DFT results

Formula & Space group & Theory & Magnetic moment [μB per atom] \\
\hline
Sr$_{3}$Ca$_{3}$V$_{5}$O$_{15}$ (strontium calcium vanadium oxide) & No. 1 & r2SCAN & 0.27 \\